DFT results

LDA predicts that tetragonal AgSnBi(100) surface (space group I4mm) (8.4 Å film) (remark: doubtful) has a density of states within about 0.2 eV of the Fermi level of 0.446 states/eV per atom.
SOGGA gives monoclinic HfTaNiSi2(010) surface (space group C2/m) (7.6 Å film) a density of states within about 0.2 eV of the Fermi level of 0.654 states/eV per atom.
r2SCAN+rVV10 predicts that hexagonal Ni2SnSb (space group P-6m2) has a density of states within about 0.2 eV of the Fermi level of 0.470 states/eV per atom and a mean Fermi velocity of 6.860 10⁵ m/s.
LDA predicts that orthorhombic Y2Ni3B6(010) surface (space group Cmmm) (8.6 Å film) has a density of states within about 0.2 eV of the Fermi level of 0.553 states/eV per atom.
PBEsol gives the (001) surface of ScTiSi (space group P4/nmm) (14.3 Å film) a density of states within about 0.2 eV of the Fermi level of 0.833 states/eV per atom.
r²SCAN predicts that monoclinic Ag4Zn2Ga5(001) surface (space group C2/m) (12.6 Å film) has a density of states within about 0.2 eV of the Fermi level of 0.287 states/eV per atom.
r²SCAN gives the (101) surface of AgIn8 (space group I4/mmm) (8.2 Å film) (remark: doubtful) a density of states within about 0.2 eV of the Fermi level of 0.297 states/eV per atom.
BEEF-vdW gives a (110) slab of Ba3Pd2Ge4 (about 8 Å thick (on the ordered crystal's own axes), with Pt for the outermost Pd) a density of states within about 0.2 eV of the Fermi level of 0.649 states/eV per atom.
r²SCAN gives hexagonal Y3PtPd2Sn3(10-10) surface (space group P-62m) (19.3 Å film) a density of states within about 0.2 eV of the Fermi level of 0.452 states/eV per atom.
r²SCAN gives the (10-10) surface of Zr3Pt2AuAl3 (space group P-62m) (11.8 Å film) a density of states within about 0.2 eV of the Fermi level of 0.524 states/eV per atom.
LDA gives the (10-10) surface of ScNiAl (space group P-62m) (17.7 Å film) a density of states within about 0.2 eV of the Fermi level of 0.855 states/eV per atom.
r2SCAN+SOC predicts that the (110) surface of PdAl4Si (space group I41/amd) (4.2 Å film) has a density of states within about 0.2 eV of the Fermi level of 0.392 states/eV per atom.
rev-vdW-DF2 predicts that a (100) film of CaPd2InGa (about 9 Å thick (on the ordered crystal's own axes), with Si for the outermost Ga) has a density of states within about 0.2 eV of the Fermi level of 0.509 states/eV per atom.
PBEsol gives orthorhombic CaZnAl(100) surface (space group Imm2) (4.5 Å film) (remark: doubtful) a density of states within about 0.2 eV of the Fermi level of 0.653 states/eV per atom.
PBEsol gives the (10-10) surface of YCoGa (space group P-62m) (17.9 Å film) a density of states within about 0.2 eV of the Fermi level of 0.817 states/eV per atom.
PBEsol predicts that the (100) surface of W2IrRh (space group I4/mmm) (3.9 Å film) has a density of states within about 0.2 eV of the Fermi level of 0.945 states/eV per atom.